compound & symmetry & theory & magnetization M [μB per atom] \\
\hline
CdCo$_2$NbP$_3$ & No. 6 & r²SCAN+rVV10 & 0.00 \\